Relaxed structures from a DFT study of N on O's site at the threading edge (a-type) dislocation in ZnO (P63mc)

They can include metastable forms and reference structures, such as a clean host or a free molecule. Learned potentials proposed many of the starting structures, and made any amorphous part.

The defect in the dipole's cell (NO339Zn340, charge -1), relaxed in r2SCAN:
680
Lattice="27.3351 0 0 1.646 28.0585 -0.0001 0 0 10.4225" pbc="T T T"
Zn 21.325 8.44 -0.001
Zn 6.186 9.228 0.004
Zn 9.097 9.168 0.013
Zn 19.767 11.3 0.003
Zn 22.874 11.3 0.002
Zn 7.665 12.101 0.008
Zn 21.315 14.121 0
Zn 6.095 14.916 0.004
Zn 9.22 14.907 0.005
Zn 4.513 17.717 0
Zn 10.789 17.708 0.001
Zn 7.653 17.764 0.004
Zn 21.309 19.723 0.262
O 6.184 9.266 1.945
O 22.8 17.047 1.936
O 19.822 17.055 1.934
O 16.849 17.325 1.941
O 25.773 17.315 1.937
O 18.508 20.13 1.905
O 24.105 20.117 1.902
O 27.075 20.344 1.939
O 15.533 20.354 1.943
O 21.289 22.9 1.922
O 19.64 0.197 1.979
O 23.033 0.224 1.975
O 16.249 0.275 1.976
O 26.456 0.334 1.979
O 12.836 0.436 1.982
O 2.574 0.512 1.984
O 9.408 0.624 1.99
O 6.008 0.652 1.99
O 17.96 2.934 1.981
O 21.333 2.905 1.98
O 14.572 3.043 1.982
O 24.721 2.956 1.98
O 0.807 3.083 1.983
O 11.148 3.235 1.99
O 4.262 3.287 1.991
O 7.705 3.449 2.006
O 19.668 5.646 1.979
O 23.001 5.65 1.979
O 16.333 5.716 1.98
O 26.355 5.729 1.978
O 2.416 5.892 1.98
O 12.967 5.862 1.982
O 9.53 6.136 1.996
O 5.881 6.2 1.998
O 21.326 8.446 1.973
O 18.144 8.496 1.973
O 24.511 8.498 1.972
O 15.007 8.637 1.971
O 27.651 8.649 1.969
O 11.962 8.844 1.965
O 3.352 8.878 1.96
O 9.118 9.217 1.955
O 19.77 11.309 1.966
O 22.871 11.308 1.965
O 16.7 11.453 1.965
O 25.942 11.455 1.963
O 1.62 11.694 1.96
O 13.684 11.675 1.963
O 4.566 11.998 1.953
O 10.737 11.963 1.957
O 7.666 12.116 1.962
O 21.315 14.135 1.954
O 18.275 14.261 1.953
O 24.356 14.256 1.952
O 15.274 14.506 1.955
O 27.356 14.511 1.952
O 3.011 14.774 1.958
O 12.287 14.752 1.96
O 6.094 14.921 1.965
O 9.223 14.912 1.966
O 1.438 17.568 1.953
O 13.851 17.56 1.956
O 4.518 17.717 1.963
O 10.784 17.709 1.965
O 7.654 17.763 1.968
O 2.86 20.477 1.955
O 6.048 20.546 1.965
O 9.252 20.548 1.966
O 12.429 20.481 1.957
O 17.799 22.901 1.965
O 24.779 22.872 1.964
O 14.366 23.121 1.964
O 28.236 23.086 1.962
O 4.294 23.225 1.97
O 10.998 23.244 1.972
O 7.651 23.278 1.974
O 19.581 25.578 1.968
O 22.991 25.558 1.969
O 26.409 25.647 1.972
O 16.173 25.705 1.972
O 2.529 25.825 1.975
O 12.744 25.895 1.977
O 5.954 25.959 1.98
O 9.348 25.983 1.981
N 21.31 20.244 2.083
Zn 19.717 21.699 2.501
Zn 22.883 21.692 2.499
Zn 16.066 22.169 2.542
Zn 26.524 22.151 2.539
Zn 16.242 2.147 2.598
Zn 19.64 2.067 2.598
Zn 23.037 2.095 2.599
Zn 26.457 2.211 2.599
Zn 12.821 2.318 2.599
Zn 2.576 2.395 2.601
Zn 6.016 2.544 2.604
Zn 9.384 2.517 2.603
Zn 17.985 4.801 2.604
Zn 21.335 4.773 2.604
Zn 24.694 4.825 2.603
Zn 14.621 4.912 2.603
Zn 0.749 4.954 2.602
Zn 11.202 5.108 2.606
Zn 4.2 5.16 2.608
Zn 7.7 5.353 2.611
Zn 19.721 7.51 2.61
Zn 22.933 7.514 2.609
Zn 16.533 7.572 2.609
Zn 26.127 7.584 2.608
Zn 1.917 7.709 2.605
Zn 13.412 7.689 2.607
Zn 4.925 7.902 2.605
Zn 10.39 7.862 2.609
Zn 21.32 10.304 2.61
Zn 18.189 10.352 2.61
Zn 24.454 10.355 2.608
Zn 15.115 10.493 2.606
Zn 27.532 10.504 2.604
Zn 3.207 10.727 2.597
Zn 12.102 10.696 2.6
Zn 6.146 11.092 2.614
Zn 9.159 11.05 2.619
Zn 19.755 13.16 2.602
Zn 22.874 13.159 2.602
Zn 16.692 13.309 2.598
Zn 25.943 13.311 2.596
Zn 13.693 13.534 2.597
Zn 1.609 13.552 2.595
Zn 4.596 13.84 2.608
Zn 10.704 13.807 2.608
Zn 7.656 13.953 2.617
Zn 21.308 15.978 2.588
Zn 18.246 16.115 2.585
Zn 24.376 16.109 2.583
Zn 15.273 16.366 2.59
Zn 27.355 16.37 2.588
Zn 3.022 16.627 2.601
Zn 12.272 16.606 2.602
Zn 6.098 16.771 2.61
Zn 9.205 16.762 2.611
Zn 19.933 18.906 2.563
Zn 22.68 18.899 2.562
Zn 16.977 19.185 2.577
Zn 25.634 19.172 2.574
Zn 1.328 19.428 2.586
Zn 13.953 19.421 2.588
Zn 4.466 19.577 2.597
Zn 7.65 19.623 2.602
Zn 10.828 19.569 2.599
Zn 2.617 22.332 2.575
Zn 12.665 22.336 2.577
Zn 5.981 22.412 2.59
Zn 9.319 22.412 2.591
Zn 21.28 24.701 2.581
Zn 24.704 24.726 2.563
Zn 17.863 24.754 2.562
Zn 14.423 24.99 2.58
Zn 28.169 24.953 2.579
Zn 4.268 25.097 2.59
Zn 7.656 25.149 2.596
Zn 11.029 25.114 2.593
Zn 19.57 27.442 2.588
Zn 22.989 27.422 2.589
Zn 26.41 27.52 2.59
Zn 16.157 27.582 2.589
Zn 2.53 27.703 2.594
Zn 5.966 27.84 2.598
Zn 12.73 27.776 2.595
Zn 9.348 27.862 2.602
Zn 7.635 8.373 2.791
O 21.308 15.933 4.544
O 18.221 16.068 4.545
O 24.404 16.061 4.543
O 19.818 18.797 4.521
O 22.8 18.784 4.517
O 25.629 19.181 4.546
O 19.64 2.083 4.587
O 23.035 2.111 4.587
O 16.244 2.162 4.588
O 26.459 2.24 4.587
O 12.819 2.34 4.591
O 2.578 2.42 4.592
O 6.013 2.55 4.599
O 9.386 2.523 4.599
O 17.987 4.813 4.585
O 21.334 4.786 4.585
O 24.692 4.841 4.584
O 14.622 4.925 4.587
O 0.748 4.974 4.585
O 11.199 5.124 4.595
O 4.207 5.18 4.596
O 7.707 5.316 4.613
O 19.721 7.511 4.578
O 22.932 7.516 4.577
O 16.534 7.572 4.576
O 26.124 7.586 4.573
O 1.912 7.71 4.567
O 13.413 7.688 4.571
O 4.905 7.901 4.559
O 10.396 7.861 4.567
O 7.621 8.054 4.625
O 18.183 10.341 4.573
O 21.32 10.294 4.574
O 24.459 10.344 4.572
O 15.105 10.48 4.572
O 27.541 10.492 4.569
O 3.214 10.728 4.564
O 12.093 10.692 4.568
O 6.165 11.043 4.561
O 9.134 10.993 4.568
O 19.748 13.137 4.564
O 22.881 13.136 4.563
O 16.673 13.285 4.563
O 25.962 13.287 4.56
O 1.621 13.543 4.564
O 13.679 13.523 4.567
O 4.613 13.818 4.566
O 10.686 13.781 4.569
O 7.655 13.928 4.571
O 15.27 16.357 4.56
O 27.357 16.363 4.557
O 3.031 16.612 4.567
O 12.263 16.59 4.569
O 9.2 16.748 4.574
O 6.101 16.757 4.573
O 16.986 19.189 4.55
O 1.331 19.417 4.561
O 13.952 19.407 4.563
O 4.468 19.569 4.571
O 7.65 19.617 4.576
O 10.826 19.56 4.573
O 19.479 21.886 4.565
O 23.1 21.868 4.57
O 16.016 22.184 4.559
O 26.574 22.174 4.556
O 2.634 22.34 4.571
O 12.649 22.341 4.572
O 5.985 22.418 4.578
O 9.315 22.418 4.579
O 21.282 24.631 4.597
O 17.842 24.811 4.569
O 24.727 24.785 4.569
O 14.41 25.016 4.575
O 28.182 24.986 4.574
O 4.272 25.118 4.581
O 11.023 25.132 4.582
O 7.655 25.166 4.584
O 19.577 27.444 4.586
O 22.983 27.425 4.586
O 16.151 27.612 4.584
O 26.416 27.556 4.582
O 2.535 27.734 4.585
O 12.726 27.797 4.588
O 5.965 27.86 4.589
O 9.346 27.879 4.592
Zn 17.815 22.918 5.149
Zn 19.639 0.193 5.2
Zn 23.023 0.221 5.199
Zn 16.258 0.27 5.198
Zn 12.839 0.448 5.198
Zn 26.453 0.353 5.199
Zn 2.574 0.534 5.202
Zn 9.41 0.63 5.203
Zn 6.007 0.661 5.205
Zn 17.961 2.937 5.204
Zn 21.331 2.909 5.204
Zn 14.575 3.049 5.201
Zn 24.716 2.964 5.202
Zn 0.807 3.1 5.2
Zn 11.147 3.249 5.2
Zn 4.266 3.309 5.2
Zn 7.705 3.43 5.204
Zn 19.666 5.645 5.204
Zn 16.329 5.715 5.199
Zn 23.001 5.651 5.203
Zn 26.359 5.73 5.195
Zn 2.435 5.897 5.179
Zn 12.955 5.862 5.185
Zn 9.495 6.158 5.167
Zn 5.936 6.25 5.157
Zn 21.325 8.438 5.211
Zn 18.144 8.486 5.21
Zn 24.51 8.489 5.209
Zn 15.011 8.624 5.208
Zn 27.646 8.637 5.206
Zn 11.972 8.837 5.206
Zn 3.335 8.876 5.203
Zn 6.186 9.228 5.215
Zn 9.097 9.168 5.224
Zn 19.767 11.295 5.214
Zn 22.874 11.294 5.214
Zn 16.693 11.44 5.21
Zn 25.949 11.442 5.209
Zn 1.618 11.691 5.203
Zn 13.683 11.669 5.205
Zn 10.725 11.941 5.208
Zn 4.575 11.982 5.206
Zn 7.665 12.101 5.219
Zn 21.315 14.109 5.21
Zn 18.261 14.237 5.205
Zn 24.371 14.232 5.204
Zn 15.271 14.507 5.198
Zn 27.359 14.514 5.196
Zn 12.278 14.742 5.207
Zn 3.017 14.767 5.205
Zn 6.095 14.916 5.216
Zn 9.22 14.906 5.216
Zn 19.805 16.989 5.2
Zn 22.819 16.979 5.199
Zn 16.865 17.343 5.184
Zn 25.757 17.338 5.181
Zn 1.431 17.568 5.201
Zn 13.857 17.557 5.203
Zn 4.515 17.717 5.212
Zn 10.787 17.708 5.213
Zn 7.653 17.764 5.216
Zn 18.579 20.172 5.17
Zn 24.036 20.159 5.17
Zn 15.56 20.363 5.188
Zn 27.051 20.357 5.186
Zn 2.845 20.485 5.203
Zn 12.443 20.486 5.204
Zn 6.043 20.554 5.21
Zn 9.257 20.555 5.211
Zn 21.287 22.705 5.18
Zn 24.768 22.895 5.153
Zn 14.378 23.136 5.186
Zn 28.225 23.107 5.185
Zn 4.288 23.242 5.199
Zn 7.651 23.292 5.204
Zn 11.005 23.257 5.2
Zn 19.597 25.537 5.186
Zn 22.974 25.518 5.187
Zn 16.179 25.714 5.187
Zn 26.403 25.661 5.188
Zn 2.525 25.847 5.197
Zn 12.749 25.908 5.197
Zn 5.952 25.975 5.202
Zn 9.35 25.996 5.203
Zn 21.315 19.694 5.291
O 22.798 17.037 7.147
O 19.828 17.052 7.149
O 25.757 17.334 7.147
O 21.32 20.016 7.131
O 18.56 20.182 7.13
O 24.057 20.168 7.128
O 27.061 20.352 7.148
O 17.788 22.922 7.147
O 24.793 22.894 7.149
O 19.64 0.185 7.189
O 23.025 0.211 7.189
O 16.256 0.261 7.19
O 26.457 0.335 7.19
O 12.835 0.436 7.193
O 2.575 0.513 7.195
O 9.407 0.625 7.201
O 6.008 0.653 7.202
O 17.962 2.928 7.192
O 21.331 2.9 7.192
O 14.576 3.038 7.194
O 24.717 2.951 7.192
O 0.807 3.083 7.194
O 11.149 3.235 7.201
O 4.262 3.288 7.202
O 7.705 3.45 7.217
O 19.668 5.644 7.191
O 23 5.648 7.19
O 16.334 5.714 7.191
O 26.354 5.727 7.19
O 2.415 5.892 7.191
O 12.969 5.861 7.194
O 9.531 6.136 7.207
O 5.881 6.201 7.209
O 21.326 8.445 7.184
O 18.144 8.495 7.184
O 24.511 8.497 7.183
O 15.008 8.637 7.183
O 27.651 8.649 7.18
O 11.963 8.844 7.177
O 3.351 8.879 7.172
O 9.119 9.218 7.166
O 6.183 9.267 7.156
O 19.77 11.309 7.178
O 22.871 11.307 7.177
O 16.7 11.454 7.177
O 25.942 11.456 7.175
O 1.618 11.697 7.172
O 13.686 11.678 7.175
O 4.566 12 7.165
O 10.738 11.964 7.169
O 7.666 12.117 7.173
O 21.315 14.135 7.164
O 18.277 14.262 7.165
O 24.355 14.254 7.163
O 15.28 14.514 7.168
O 27.351 14.519 7.165
O 3.008 14.776 7.169
O 12.289 14.755 7.172
O 6.093 14.921 7.177
O 9.224 14.913 7.178
O 16.866 17.342 7.151
O 1.431 17.572 7.165
O 13.859 17.564 7.168
O 4.515 17.717 7.175
O 10.788 17.71 7.177
O 7.654 17.762 7.18
O 15.551 20.362 7.152
O 2.853 20.477 7.169
O 6.046 20.545 7.178
O 9.255 20.547 7.179
O 12.437 20.481 7.17
O 21.285 22.754 7.182
O 14.362 23.126 7.172
O 28.241 23.092 7.17
O 4.295 23.225 7.181
O 10.998 23.244 7.182
O 7.651 23.277 7.185
O 19.591 25.542 7.18
O 22.981 25.522 7.18
O 26.414 25.649 7.179
O 16.168 25.708 7.18
O 2.532 25.827 7.185
O 12.741 25.896 7.188
O 5.955 25.959 7.191
O 9.347 25.983 7.192
Zn 23.064 21.839 7.719
Zn 19.503 21.872 7.726
Zn 16.246 2.138 7.809
Zn 19.64 2.057 7.81
Zn 23.033 2.085 7.809
Zn 26.457 2.212 7.81
Zn 12.822 2.318 7.811
Zn 2.577 2.396 7.813
Zn 6.016 2.545 7.816
Zn 9.384 2.518 7.815
Zn 17.986 4.797 7.815
Zn 21.334 4.768 7.815
Zn 24.692 4.822 7.814
Zn 14.622 4.909 7.814
Zn 0.749 4.954 7.813
Zn 11.203 5.108 7.818
Zn 4.2 5.161 7.819
Zn 7.7 5.354 7.823
Zn 19.721 7.508 7.821
Zn 22.933 7.512 7.821
Zn 16.534 7.571 7.821
Zn 26.127 7.583 7.819
Zn 1.917 7.709 7.817
Zn 13.412 7.688 7.819
Zn 4.924 7.903 7.816
Zn 10.39 7.862 7.82
Zn 21.32 10.303 7.822
Zn 18.189 10.351 7.821
Zn 24.454 10.354 7.82
Zn 15.115 10.493 7.818
Zn 27.532 10.504 7.816
Zn 3.206 10.729 7.808
Zn 12.104 10.698 7.811
Zn 6.145 11.094 7.825
Zn 9.16 11.051 7.83
Zn 19.755 13.159 7.815
Zn 22.874 13.158 7.814
Zn 16.693 13.31 7.81
Zn 25.943 13.31 7.809
Zn 13.697 13.538 7.807
Zn 1.605 13.556 7.805
Zn 4.594 13.842 7.819
Zn 10.707 13.809 7.82
Zn 7.656 13.955 7.829
Zn 21.308 15.972 7.81
Zn 18.247 16.112 7.8
Zn 24.379 16.102 7.798
Zn 15.286 16.377 7.8
Zn 27.343 16.381 7.797
Zn 3.016 16.63 7.812
Zn 12.279 16.609 7.813
Zn 6.096 16.772 7.821
Zn 9.207 16.764 7.822
Zn 19.883 18.892 7.791
Zn 22.743 18.872 7.791
Zn 16.999 19.206 7.778
Zn 25.618 19.195 7.775
Zn 1.317 19.433 7.798
Zn 13.967 19.426 7.8
Zn 4.462 19.578 7.809
Zn 7.651 19.623 7.813
Zn 10.833 19.57 7.81
Zn 16.047 22.182 7.761
Zn 26.542 22.166 7.758
Zn 2.62 22.334 7.788
Zn 12.663 22.337 7.79
Zn 5.982 22.411 7.802
Zn 9.319 22.412 7.803
Zn 21.282 24.632 7.773
Zn 24.72 24.747 7.783
Zn 17.847 24.778 7.782
Zn 14.417 24.994 7.793
Zn 28.175 24.958 7.793
Zn 4.269 25.097 7.802
Zn 7.656 25.149 7.808
Zn 11.028 25.115 7.805
Zn 19.579 27.418 7.799
Zn 22.981 27.397 7.8
Zn 26.411 27.523 7.801
Zn 16.156 27.585 7.801
Zn 2.531 27.705 7.805
Zn 5.966 27.84 7.81
Zn 12.729 27.778 7.807
Zn 9.348 27.862 7.813
Zn 7.635 8.375 8.002
O 19.876 18.84 9.727
O 22.736 18.828 9.727
O 17.002 19.189 9.743
O 25.609 19.182 9.74
O 23.131 21.899 9.749
O 19.64 2.081 9.798
O 23.035 2.11 9.797
O 16.244 2.161 9.798
O 26.459 2.24 9.798
O 12.819 2.34 9.802
O 2.578 2.42 9.803
O 6.013 2.55 9.811
O 9.387 2.523 9.811
O 17.987 4.813 9.796
O 21.334 4.785 9.796
O 24.691 4.841 9.795
O 14.623 4.925 9.798
O 0.748 4.974 9.797
O 11.2 5.124 9.807
O 4.207 5.18 9.807
O 7.707 5.316 9.825
O 19.721 7.512 9.789
O 22.931 7.517 9.788
O 16.535 7.573 9.787
O 26.123 7.587 9.784
O 1.911 7.711 9.779
O 13.414 7.688 9.782
O 4.905 7.901 9.77
O 10.396 7.861 9.778
O 7.621 8.055 9.836
O 18.184 10.344 9.785
O 21.32 10.297 9.785
O 24.458 10.348 9.783
O 15.107 10.482 9.783
O 27.539 10.495 9.781
O 3.213 10.729 9.775
O 12.094 10.693 9.779
O 6.165 11.043 9.772
O 9.135 10.993 9.779
O 19.749 13.143 9.776
O 22.879 13.142 9.775
O 16.678 13.291 9.775
O 25.955 13.294 9.773
O 1.619 13.544 9.774
O 13.682 13.524 9.777
O 4.611 13.819 9.778
O 10.687 13.782 9.78
O 7.655 13.928 9.782
O 21.309 15.945 9.762
O 18.233 16.084 9.758
O 24.39 16.078 9.756
O 15.277 16.36 9.769
O 27.35 16.366 9.766
O 3.027 16.613 9.778
O 12.266 16.591 9.78
O 9.201 16.748 9.785
O 6.1 16.758 9.784
O 1.319 19.418 9.771
O 13.963 19.409 9.774
O 4.464 19.569 9.782
O 7.65 19.617 9.787
O 10.83 19.56 9.784
O 19.447 21.916 9.754
O 16.017 22.185 9.769
O 26.574 22.175 9.768
O 2.633 22.34 9.782
O 12.65 22.341 9.783
O 5.984 22.418 9.789
O 9.316 22.418 9.79
O 21.282 24.639 9.773
O 17.84 24.81 9.782
O 24.728 24.785 9.783
O 14.41 25.014 9.787
O 28.182 24.984 9.786
O 4.272 25.117 9.792
O 11.023 25.131 9.793
O 7.655 25.165 9.795
O 19.577 27.441 9.794
O 22.982 27.422 9.794
O 16.151 27.611 9.794
O 26.416 27.556 9.793
O 2.534 27.733 9.796
O 12.726 27.796 9.799
O 5.965 27.859 9.801
O 9.346 27.879 9.803
Zn 19.638 0.19 10.411
Zn 23.021 0.219 10.408
Zn 16.259 0.267 10.407
Zn 12.839 0.448 10.411
Zn 26.453 0.353 10.411
Zn 2.574 0.533 10.414
Zn 9.41 0.63 10.415
Zn 6.007 0.66 10.416
Zn 17.962 2.936 10.415
Zn 21.331 2.908 10.415
Zn 14.576 3.048 10.412
Zn 24.715 2.964 10.412
Zn 0.807 3.101 10.412
Zn 11.148 3.249 10.412
Zn 4.266 3.309 10.411
Zn 7.705 3.43 10.415
Zn 19.667 5.646 10.415
Zn 16.33 5.715 10.41
Zn 23 5.651 10.414
Zn 26.359 5.731 10.406
Zn 2.435 5.898 10.39
Zn 12.955 5.862 10.396
Zn 9.495 6.158 10.378
Zn 5.935 6.25 10.368
Zn 18.145 8.488 10.421
Zn 24.509 8.491 10.42
Zn 15.012 8.626 10.418
Zn 27.645 8.639 10.417
Zn 11.973 8.838 10.417
Zn 3.335 8.877 10.414
Zn 16.695 11.445 10.42
Zn 25.946 11.448 10.419
Zn 1.617 11.693 10.414
Zn 13.684 11.671 10.416
Zn 10.725 11.942 10.419
Zn 4.574 11.983 10.417
Zn 24.365 14.245 10.415
Zn 18.265 14.25 10.416
Zn 15.273 14.51 10.408
Zn 27.357 14.517 10.406
Zn 12.28 14.743 10.418
Zn 3.015 14.767 10.416
Zn 19.812 17.026 10.405
Zn 22.811 17.017 10.409
Zn 25.753 17.346 10.395
Zn 16.868 17.351 10.398
Zn 1.426 17.568 10.411
Zn 13.861 17.558 10.413
Zn 18.593 20.178 10.388
Zn 24.017 20.167 10.387
Zn 15.578 20.358 10.405
Zn 27.03 20.351 10.403
Zn 2.838 20.483 10.413
Zn 12.451 20.484 10.414
Zn 6.041 20.553 10.42
Zn 9.259 20.554 10.421
Zn 21.289 22.712 10.381
Zn 17.807 22.925 10.419
Zn 24.773 22.901 10.414
Zn 14.379 23.133 10.403
Zn 28.225 23.104 10.402
Zn 4.287 23.241 10.411
Zn 7.651 23.291 10.416
Zn 11.005 23.256 10.413
Zn 19.604 25.531 10.399
Zn 22.966 25.513 10.4
Zn 16.179 25.714 10.405
Zn 26.404 25.662 10.406
Zn 2.525 25.846 10.409
Zn 12.749 25.907 10.41
Zn 5.952 25.975 10.414
Zn 9.35 25.996 10.415
